Simulation summary

CoPt2Cu [P4/mmm]; LDA; calculated band gap E_g: 0.0 eV
Cd2Zn3S5 [Cm], (010) surface, 7.8 Å film; HSE06; VBM depth below vacuum: 6.7 eV
CdI2-type SiS2 [P-3m1], Ni substituting for Si, 1 in 9; DD-RSH-CAM; calculated maximum gap around the Fermi energy: 2.187 eV; calculated energy of the lowest unoccupied state relative to the highest occupied state: 2.187 eV
Mg5STe4 [I-4m2, tetragonal], (100)-oriented surface, 6.7 Å thick film; HSE06 (remark: doubtful: the cells may differ in a second way, such as a distortion that only some of them made, so their differences needn't come from the stated change); surface energy per unit area: 0.4 J/m²
Sc2C [P-3m1], (10-10) surface, 8.5 Å film; MS-PBEl; work function Φ: 2.7 eV
TiNbMnRu [P4mm, tetragonal], vanadium-for-Mn substitution, 1 of 8 replaced; r2SCAN; substitution energy: 0.3 eV
Al5As2Sb3 [Cm, monoclinic], (010)-oriented surface, 8.4 Å thick film; r2SCAN; VBM depth below vacuum: 5.3 eV
chalcopyrite AgGaS2 [I-42d, tetragonal], (110)-oriented surface, 4.0 Å thick film; HSE06@PBE; VBM depth below vacuum: 7.1 eV
TaNb2Mo3 [Cmm2, orthorhombic], (100)-oriented surface, 9.6 Å thick film; PBEsol; work function Φ: 3.9 eV
LaGa3Al [I4mm], (100) surface, 6.7 Å film; HSE06 (remark: doubtful); D(E) averaged from about 0.2 eV below to about 0.2 eV above E_F: 0.320 states/eV per atom
Fe6Co5Pd [P-3m1, trigonal], Au-for-Co substitution (site 3 of 3), 1 of 15 replaced; HISS (remark: doubtful: the cells may be in different spin or electronic states, so their differences needn't come from the stated change); D(E) averaged from about 0.4 eV below to about 0.4 eV above E_F: 0.255 states/eV per atom; spin polarisation of the electronic states near the Fermi level: -24.74 %; net spin magnetisation per cell: 87.26 μ_B; largest on-site spin moment: 3.520 μ_B
MgZnO2 [Cmmm, orthorhombic], neutral Zn antisite on the Mg site (site 2 of 2), supercell of 24 atoms; AK13; calculated maximum gap around the Fermi energy: 2.641 eV; calculated energy of the lowest unoccupied state relative to the highest occupied state: 2.641 eV; vs experimental value: Mg0.5Zn0.5O (alloy): band gap 4.5 eV (film, metastable solid solution)
WSe3 [Cmcm, orthorhombic]; HSE06; D(E) averaged from about 0.4 eV below to about 0.4 eV above E_F: 0.303 states/eV per atom
TiNiSi4 [C2/m, monoclinic], neutral B interstitial, supercell of 36 atoms; LDA; D(E) averaged from about 0.4 eV below to about 0.4 eV above E_F: 0.350 states/eV per atom
Ba2SrPbO5 [P-42m]; MS1 (remark: doubtful: the cell and its end members may not have kept one structure); ΔH_mix relative to Ba3PbO5 (P-43m) and Sr3PbO5 (P-43m): 1.572 meV/atom
wolframite-type MgMoO4, Fe-for-Mo substitution, 1 of 4 replaced; PBEsol; substitution energy: 5.8 eV
La3SbO3 [P-1]; r2SCAN; cell parameter a: 4.126 Å; lattice constant b: 7.246 Å; c-axis length: 11.10 Å
Li2B4O7 [I41cd, tetragonal], F-for-O substitution (site 3 of 4), 1 of 28 replaced; r2SCAN+rVV10; calculated maximum gap around the Fermi energy: 3.281 eV; calculated energy of the lowest unoccupied state relative to the highest occupied state: 2.137 eV; vs experimental value: undoped Li2B4O7 (I41cd): optical gap 7.3 eV (absorption edge)
Y5Sc4Rh4 [I4/m], (101) surface, 3.9 Å film; HSE06; calculated band gap E_g: 0.0 eV
CoNbGe2 [P4/nmm, tetragonal], (100)-oriented surface, 5.5 Å thick film; HSE06 (remark: doubtful: it includes the strain energy of another functional's geometry); surface energy per unit area: 2.2 J/m²
CsNa2Bi [P-3m1], Se substituting for Bi, 1 in 8; HSE06 (remark: doubtful: it includes the strain energy of another functional's geometry); substitution energy: -1.4 eV
In5Ga2Sb7 [I-4m2], Bi substituting for Sb (site 3 of 4), 1 in 14; r2SCAN+SOC (remark: doubtful: it includes the strain energy of another functional's geometry); substitution energy: 0.4 eV
Na5InO4 [Pmmn, orthorhombic], (001)-oriented surface, 10.9 Å thick film; PBEsol; calculated band gap E_g: 1.2 eV
CsRbK2Cl4 [P2/m, monoclinic], neutral Rb antisite on the Cs site, relative to the pure elements, supercell of 32 atoms; LDA (remark: doubtful: it includes the strain energy of another functional's geometry); defect formation enthalpy ΔH_f: 0.1 eV
HPbOI [C2/m, monoclinic], 2D sheet, 1-layer slab; rVV10; cleaving energy: 0.5 J/m²
MgWO4 [C2/c, monoclinic], 2D sheet, 2 monolayers; rev-vdW-DF2; CBM depth below vacuum: 4.7 eV
Sr6Sb3O2, (101) film, about 15 Å thick (on the ordered crystal's own axes), with N for the outermost O; HSEsol; calculated band gap E_g: 0.0 eV
NiB [Cmcm], C substituting for B, 12.5% C; r2SCAN; D(E) averaged from about 0.4 eV below to about 0.4 eV above E_F: 0.326 states/eV per atom
WCl3Br [C2/m, monoclinic]; evGW0@r2SCAN; calculated energy of the lowest unoccupied state relative to the highest occupied state: 1.573 eV
Sb4Te3 [R-3m, rhombohedral], vanadium-for-Sb substitution (6-fold site), 1 of 16 replaced; PET-OMat-S (machine-learned potential); substitution energy: -0.3 eV
ZB InP, Re-for-In substitution, 1 of 16 replaced; r2SCAN; substitution energy: 2.3 eV
MgRhPdZn [F-43m, cubic], In-for-Mg substitution, 1 of 8 replaced; PBEsol+DMFT; largest persistent d-electron local moment in the paramagnet: 0.036 μ_B; max. instantaneous d moment: 0.958 μ_B